DFT results

Task: estimate the r2SCAN result for Pb(OH)Cl (space group Pnma).
Answer: electrons per atom (filled shells, Pb 6s) 1.9, band centre from the valence band top (filled shells, Pb 6s) -5.51 eV, electrons per atom (filled shells, Pb 6p) 1.0, band centre from the valence band top (filled shells, Pb 6p) -2.60 eV, electrons per atom (filled shells, O 2p) 4.9 and band centre from the valence band top (filled shells, O 2p) -3.26 eV

Task: estimate the r2SCAN result for tetragonal Fe1 Rh1 Sc1 Zr1 (space group No. 99).
Answer: electrons per atom (filled shells, Sc 3d) 1.8, band centre from the Fermi level (filled shells, Sc 3d) -2.08 eV, electrons per atom (filled shells, Zr 4d) 3.1, band centre from the Fermi level (filled shells, Zr 4d) -2.50 eV, electrons per atom (filled shells, Fe 3d) 7.0 and band centre from the Fermi level (filled shells, Fe 3d) -1.47 eV

Task: estimate the r2SCAN result for YMnGa4 (space group Cmcm).
Answer: electrons per atom (filled shells, Y 4d) 2.2, band centre from the Fermi level (filled shells, Y 4d) -2.68 eV, electrons per atom (filled shells, Mn 3d) 5.7, band centre from the Fermi level (filled shells, Mn 3d) -2.85 eV, electrons per atom (filled shells, Ga 4s) 1.1 and band centre from the Fermi level (filled shells, Ga 4s) -6.43 eV

Q: What does r2SCAN+rVV10 give for monoclinic As2 Dy1 K3 S8 (space group No. 15)?
A: The electrons per atom (filled shells, K 3p) is 6.0, the band centre from the valence band top (filled shells, K 3p) is -12.88 eV, the electrons per atom (filled shells, Dy 5d) is 1.8, the electrons per atom (filled shells, As 4s) is 1.4, the band centre from the valence band top (filled shells, As 4s) is -12.94 eV and the electrons per atom (filled shells, As 4p) is 2.7.

Task: estimate the r2SCAN result for BaMgAuSn2 (space group I-4m2).
Answer: electrons per atom (filled shells, Ba 5p) 6.0, band centre from the Fermi level (filled shells, Ba 5p) -13.81 eV, electrons per atom (filled shells, Au 5d) 9.7, band centre from the Fermi level (filled shells, Au 5d) -4.59 eV, electrons per atom (filled shells, Sn 5s) 1.6 and band centre from the Fermi level (filled shells, Sn 5s) -7.44 eV

Task: estimate the r2SCAN result for tetragonal Ag1 Au9 Pt2 (space group No. 123).
Answer: electrons per atom (filled shells, Pt 5d) 9.2, band centre from the Fermi level (filled shells, Pt 5d) -2.24 eV, electrons per atom (filled shells, Ag 4d) 9.9, band centre from the Fermi level (filled shells, Ag 4d) -4.48 eV, electrons per atom (filled shells, Au 5d) 9.7 and band centre from the Fermi level (filled shells, Au 5d) -4.13 eV

Q: What does r2SCAN give for Lu2Os2Si2C (space group C2/m)?
A: The electrons per atom (filled shells, Lu 5d) is 2.2, the band centre from the Fermi level (filled shells, Lu 5d) is -3.34 eV, the electrons per atom (filled shells, Lu 4f) is 14, the band centre from the Fermi level (filled shells, Lu 4f) is -5.03 eV, the electrons per atom (filled shells, Os 5d) is 6.9 and the band centre from the Fermi level (filled shells, Os 5d) is -3.68 eV.

Task: estimate the r2SCAN result for orthorhombic Ir2 Pt3 V3 (space group No. 71).
Answer: electrons per atom (filled shells, V 3d) 3.8, band centre from the Fermi level (filled shells, V 3d) -2.22 eV, electrons per atom (filled shells, Ir 5d) 7.9, band centre from the Fermi level (filled shells, Ir 5d) -3.72 eV, electrons per atom (filled shells, Pt 5d) 8.9 and band centre from the Fermi level (filled shells, Pt 5d) -4.25 eV

Q: What does r2SCAN give for tetragonal Ni5 Pt1 Sn2 (space group No. 139)?
A: The electrons per atom (filled shells, Ni 3d) is 8.9, the band centre from the Fermi level (filled shells, Ni 3d) is -1.62 eV, the electrons per atom (filled shells, Pt 5d) is 9.0, the band centre from the Fermi level (filled shells, Pt 5d) is -4.02 eV, the electrons per atom (filled shells, Sn 5s) is 1.5 and the band centre from the Fermi level (filled shells, Sn 5s) is -8.44 eV.

Task: estimate the r2SCAN result for hexagonal Co2 Ge1 La1 (space group No. 194).
Answer: electrons per atom (filled shells, La 5d) 2.2, band centre from the Fermi level (filled shells, La 5d) -2.30 eV, electrons per atom (filled shells, La 4f) 0.2, band centre from the Fermi level (filled shells, La 4f) -1.88 eV, electrons per atom (filled shells, Co 3d) 7.8 and band centre from the Fermi level (filled shells, Co 3d) -2.66 eV

Q: What does r2SCAN give for Sr3Ce2ZrN6 (space group C2/m)?
A: The electrons per atom (filled shells, Ce 5d) is 1.7, the band centre from the valence band top (filled shells, Ce 5d) is -1.92 eV, the electrons per atom (filled shells, Ce 4f) is 0.9, the band centre from the valence band top (filled shells, Ce 4f) is -0.74 eV, the electrons per atom (filled shells, Zr 4d) is 2.2 and the band centre from the valence band top (filled shells, Zr 4d) is -1.94 eV.

Q: What does r2SCAN+rVV10 give for monoclinic C₁₀H₁₁Cl₂NO₂ (space group No. 7)?
A: The electrons per atom (filled shells, N 2p) is 1.8, the band centre from the valence band top (filled shells, N 2p) is -8.08 eV, the electrons per atom (filled shells, Cl 3p) is 5.1 and the band centre from the valence band top (filled shells, Cl 3p) is -2.32 eV.